Calculated properties

At the r²SCAN+rVV10 level, CsLiGaF5 in C2/c shows a magnetic moment of 0.00 μB per atom.
At the DFT-r2SCAN level, Ga<sub>2</sub>BiSb<sub>2</sub> in P3m1 shows a magnetic moment of 0.00 μB per atom.
At the revTPSS level, TaW<sub>3</sub>Cu in P4/nmm shows a magnetic moment of 0.00 μB per atom.
According to DFT-PBEsol, Cr3GeB4 in Pmmm has a magnetic moment of 0.00 μB per atom.
According to DFT-r2SCAN, Hf3Ti2SnB8 in P-6m2 has a magnetic moment of 0.00 μB per atom.
According to r²SCAN+rVV10, Ca2(O2)Cl2 in P-3m1 has a magnetic moment of 0.00 μB per atom.
According to DFT-r2SCAN, CaTaNbO<sub>6</sub> in Pna2<sub>1</sub> has a magnetic moment of 0.00 μB per atom.
At the DFT-r2SCAN level, LaYSb<sub>2</sub>Se<sub>6</sub> in P2<sub>1</sub>/c shows a magnetic moment of 0.00 μB per atom.
At the DFT-r2SCAN level, BiVTeO<sub>6</sub> in P-42<sub>1</sub>m shows a magnetic moment of 0.00 μB per atom.
According to r²SCAN+U, MgMn<sub>2</sub>F<sub>6</sub> in R3 has a magnetic moment of 0.00 μB per atom.
At the DFT-r2SCAN level, Lu3CdO in Pm-3m shows a magnetic moment of 0.00 μB per atom.
At the DFT-r2SCAN level, Au<sub>3</sub>Hg in Pm-3m shows a magnetic moment of 0.00 μB per atom.
According to DFT-r2SCAN, CuAuSiTe<sub>3</sub> in Cc has a magnetic moment of 0.00 μB per atom.
According to DFT-r2SCAN, Al<sub>10</sub>Si<sub>2</sub>O<sub>19</sub> in Pm has a magnetic moment of 0.00 μB per atom.
According to DFT-r2SCAN, SnWMo2O8 in Cm has a magnetic moment of 0.00 μB per atom.
According to r²SCAN+rVV10, GeSi2 in I-4m2 has a magnetic moment of 0.00 μB per atom.
According to DFT-r2SCAN, TiTaRe<sub>2</sub> in R-3m has a magnetic moment of 0.00 μB per atom.
At the DFT-HSE06 level, Mg<sub>2</sub>ZnV<sub>2</sub>O<sub>8</sub> in P2<sub>1</sub> shows a magnetic moment of 0.00 μB per atom.
According to DFT-HSE06, CsCN3 in P-1 has a magnetic moment of 0.00 μB per atom.
According to DFT-r2SCAN, CdSnP<sub>2</sub> chalcopyrite has a magnetic moment of 0.00 μB per atom.
At the DFT-r2SCAN level, CaMg<sub>8</sub>B<sub>12</sub>O<sub>3</sub> in P3m1 shows a magnetic moment of 0.00 μB per atom.
At the DFT-HSE06 level, In<sub>5</sub>Ta<sub>5</sub>O<sub>4</sub>(CN<sub>2</sub>)F<sub>20</sub> in P4/nmm shows a magnetic moment of 0.00 μB per atom.
At the r²SCAN+U level, Na<sub>2</sub>PbNiO<sub>4</sub> in C2/m shows a magnetic moment of 0.08 μB per atom.
At the r²SCAN+rVV10 level, SrCuAsF in P4/nmm shows a magnetic moment of 0.00 μB per atom.
At the r²SCAN+rVV10 level, 2H-AuAlO<sub>2</sub> in P6<sub>3</sub>/mmc shows a magnetic moment of 0.00 μB per atom.
At the DFT-PBEsol level, Nd<sub>3</sub>Th<sub>4</sub>N<sub>7</sub> in R3 (remark: 4f moments left out) shows a magnetic moment of 0.00 μB per atom.
At the DFT-r2SCAN level, BiSn<sub>4</sub>PTe<sub>4</sub> in Cm shows a magnetic moment of 0.00 μB per atom.
At the DFT-r2SCAN level, FeBeSi in Fdd2 shows a magnetic moment of 0.00 μB per atom.
According to DFT-r2SCAN, MgNb<sub>2</sub>O<sub>4</sub> in P6<sub>3</sub>/mmc has a magnetic moment of 0.00 μB per atom.
At the r²SCAN+rVV10 level, BiMgSeI<sub>3</sub> in P3m1 shows a magnetic moment of 0.00 μB per atom.
According to DFT-r2SCAN, La<sub>3</sub>InSiTe<sub>7</sub> in P6<sub>3</sub> has a magnetic moment of 0.00 μB per atom.
At the optB86b-vdW level, Ra2N in R-3m shows a magnetic moment of 0.00 μB per atom.